First-principles data

## amorphous multicomponent oxide with In, Ga and Zn cations in a mole ratio of 1:1:4, Zn atom (bonded to 4 O; 3.89 Å from the defect) at an O vacancy with one H 2.9 Å away (charge -1; as H on metal; the missing O was bonded to 4 Zn; the metals nearest to the vacant site are Zn at 1.1 Å, Zn at 1.6 Å, Zn at 2.2 Å, Zn at 3.2 Å and Zn at 3.3 Å)
r²SCAN results
remark: such values missed their lab check; a learned potential made the glass; metals trap two of the electrons, and in HSE06 such forms are almost never as stable as charge +1; includes a lasting rearrangement of the glass
⁶⁷Zn quadrupole coupling C_Q (eQV_zz/h): 34.5 MHz
EFG asymmetry parameter η: 0.46

## a-In-Zn-O (cation ratio In:Zn = 1:3), Zn atom (bonded to 4 O; 3.81 Å from the defect) at an O vacancy (charge 0; the missing O was bonded to 1 In and 3 Zn; nearest metals Zn at 1.5 Å, Zn at 1.5 Å, In at 2.1 Å, Zn at 2.5 Å and Zn at 3.0 Å)
HSE06 on r²SCAN geometries results
remark: such values missed their lab check; a learned potential made the glass; it may ionize in a larger cell
⁶⁷Zn quadrupole coupling C_Q (eQV_zz/h): -23.4 MHz

## amorphous multicomponent oxide with In, Ga and Zn cations in a mole ratio of 2:1:3, Zn atom (bonded to 4 O; 3.64 Å from the defect) at an O vacancy holding one H (charge -1; as H on metal; the missing O was bonded to 2 In, 1 Ga and 1 Zn; nearest metals In at 1.8 Å, In at 2.2 Å, Ga at 2.4 Å, Zn at 2.8 Å and Zn at 3.4 Å)
LAK on r²SCAN geometries results
remark: such values missed their lab check; a learned potential made the glass; it may ionize in a larger cell; metals trap two of the electrons, and in HSE06 such forms are almost never as stable as charge +1; includes a lasting rearrangement of the glass
⁶⁷Zn quadrupole coupling C_Q (eQV_zz/h): 13.8 MHz

## amorphous multicomponent oxide with In, Ga and Zn cations in a mole ratio of 5:1:6, Zn atom (bonded to 4 O; 2.44 Å from the defect) at interstitial H (charge +1; as a hydroxyl; nearest metals Zn at 2.4 Å, Ga at 2.5 Å, In at 2.7 Å, In at 2.7 Å and In at 3.0 Å)
HSE06 on r²SCAN geometries results
remark: such values missed their lab check; a learned potential made the glass; includes a lasting rearrangement of the glass
⁶⁷Zn quadrupole coupling C_Q (eQV_zz/h): 14.8 MHz

## a-Ga-Zn-O (cation ratio Ga:Zn = 1:1), Zn atom (bonded to 4 O at 1.90 to 2.03 Å), quenched sample no. 5, free of defects
r²SCAN results
remark: such values missed their lab check; a learned potential made the glass
⁶⁷Zn quadrupole coupling C_Q (eQV_zz/h): 26.1 MHz
EFG asymmetry parameter η: 0.38

## a-Ga-Zn-O (cation ratio Ga:Zn = 1:5), Zn atom (bonded to 3 O; to 4 O without the defect; 1.61 Å from the defect) at an O vacancy (charge 0; the missing O was bonded to 4 Zn; nearest metals Zn at 1.6 Å, Zn at 1.7 Å, Zn at 1.7 Å, Zn at 2.0 Å and Zn at 3.1 Å)
HSE06 on r²SCAN geometries results
remark: such values missed their lab check; a learned potential made the glass
⁶⁷Zn quadrupole coupling C_Q (eQV_zz/h): 29.2 MHz

## a-In-Zn-O (cation ratio In:Zn = 2:1), Zn atom (bonded to 4 O; 4.00 Å from the defect) at an O vacancy (charge 0; the missing O was bonded to 4 In; nearest metals In at 1.4 Å, In at 2.0 Å, In at 2.4 Å, In at 2.8 Å and Zn at 3.7 Å)
HSE06 on r²SCAN geometries results
remark: such values missed their lab check; a learned potential made the glass
⁶⁷Zn quadrupole coupling C_Q (eQV_zz/h): 22.2 MHz

## amorphous multicomponent oxide with In, Ga and Zn cations in a mole ratio of 1:2:1, Zn atom (bonded to 4 O; 2.55 Å from the defect) at interstitial H (charge +1; as a hydroxyl; nearest metals Ga at 2.4 Å, Zn at 2.6 Å, Ga at 2.7 Å, Ga at 3.3 Å and In at 3.4 Å)
HSE06 on r²SCAN geometries results
remark: such values missed their lab check; a learned potential made the glass
⁶⁷Zn quadrupole coupling C_Q (eQV_zz/h): -10.7 MHz

## amorphous multicomponent oxide with In, Ga and Zn cations in a mole ratio of 1:3:6, Zn atom (bonded to 3 O and 1 H; to 5 O without the defect; 1.73 Å from the defect) at an O vacancy holding one H (charge -1; as H on metal; the missing O was bonded to 1 Ga and 3 Zn; nearest metals Zn at 1.9 Å, Zn at 2.0 Å, Ga at 2.1 Å, Zn at 2.7 Å and Ga at 2.8 Å)
LAK on r²SCAN geometries results
remark: such values missed their lab check; a learned potential made the glass; metals trap two of the electrons, and in HSE06 such forms are almost never as stable as charge +1
⁶⁷Zn quadrupole coupling C_Q (eQV_zz/h): -21.0 MHz

## a-Ga-Zn-O (cation ratio Ga:Zn = 5:1), Zn atom (bonded to 4 O; 3.79 Å from the defect) at an O vacancy with one H 2.8 Å away (charge -1; as H on metal; the missing O was bonded to 3 Ga; the metals nearest to the vacant site are Ga at 1.5 Å, Ga at 1.6 Å, Ga at 2.3 Å, Ga at 2.9 Å and Ga at 3.1 Å)
HSE06 on r²SCAN geometries results
remark: such values missed their lab check; a learned potential made the glass; metals trap two of the electrons
⁶⁷Zn quadrupole coupling C_Q (eQV_zz/h): 13.5 MHz

## a-Ga-Zn-O (cation ratio Ga:Zn = 1:2), Zn atom (bonded to 4 O; 3.99 Å from the defect) at an O vacancy (charge 0; the missing O was bonded to 2 Ga and 1 Zn; nearest metals Zn at 1.5 Å, Ga at 1.9 Å, Ga at 2.4 Å, Zn at 3.2 Å and Zn at 3.4 Å)
r²SCAN results
remark: such values missed their lab check; a learned potential made the glass
⁶⁷Zn quadrupole coupling C_Q (eQV_zz/h): 26.5 MHz
EFG asymmetry parameter η: 0.53

## a-In-Zn-O (cation ratio In:Zn = 1:5), Zn atom (with a share of the trapped electrons; neighbours O at 2.01, 2.08 and 2.15 Å; nearest metal In at 2.61 Å; 5.16 Å from the defect) at interstitial H (charge -1; as a hydroxyl; nearest metals Zn at 2.3 Å, Zn at 2.5 Å, Zn at 2.5 Å, Zn at 2.5 Å and In at 2.8 Å)
LAK on r²SCAN geometries results
remark: such values missed their lab check; a learned potential made the glass; it may ionize in a larger cell; metals trap two of the electrons, and in HSE06 such forms are almost never as stable as charge +1; includes a lasting rearrangement of the glass
⁶⁷Zn quadrupole coupling C_Q (eQV_zz/h): -15.7 MHz
EFG asymmetry parameter η: 0.12

## a-In-Zn-O (cation ratio In:Zn = 1:2), Zn atom (bonded to 4 O at 1.98 to 2.06 Å), quenched sample no. 6, free of defects
r²SCAN results
remark: such values missed their lab check; a learned potential made the glass
⁶⁷Zn quadrupole coupling C_Q (eQV_zz/h): 15.8 MHz
EFG asymmetry parameter η: 0.82

## amorphous In-Zn oxide (In:Zn = 5:1), Zn atom (bonded to 4 O; 2.34 Å from the defect) at two interstitial H from a split H2 (charge 0; as one H on metal and a hydroxyl; the metals nearest to either H are In at 1.8 Å, Zn at 2.3 Å, In at 2.6 Å, In at 2.8 Å and In at 3.2 Å)
r²SCAN results
remark: such values missed their lab check; a learned potential made the glass
⁶⁷Zn quadrupole coupling C_Q (eQV_zz/h): 19.2 MHz
EFG asymmetry parameter η: 0.55

## amorphous multicomponent oxide with In, Ga and Zn cations in a mole ratio of 5:1:3, Zn atom (bonded to 4 O; 3.59 Å from the defect) at an O vacancy with one H 3.0 Å away (charge -1; as H on metal; the missing O was bonded to 1 Ga and 2 Zn; the metals nearest to the vacant site are Ga at 1.6 Å, Zn at 1.7 Å, Zn at 2.0 Å, Zn at 3.0 Å and Zn at 3.2 Å)
r²SCAN results
remark: such values missed their lab check; a learned potential made the glass; it may ionize in a larger cell; metals trap two of the electrons, and in HSE06 such forms are almost never as stable as charge +1
⁶⁷Zn quadrupole coupling C_Q (eQV_zz/h): -23.0 MHz
EFG asymmetry parameter η: 0.23

## amorphous multicomponent oxide with In, Ga and Zn cations in a mole ratio of 3:1:2, Zn atom (bonded to 4 O; to 5 O without the defect; 2.47 Å from the defect) at an O vacancy holding two H (charge +2; as one H on metal and a hydroxyl; the missing O was bonded to 4 In; nearest metals In at 2.1 Å, In at 2.3 Å, In at 2.3 Å, In at 2.6 Å and Ga at 3.5 Å)
r²SCAN results
remark: such values missed their lab check; a learned potential made the glass
⁶⁷Zn quadrupole coupling C_Q (eQV_zz/h): -21.7 MHz
EFG asymmetry parameter η: 0.35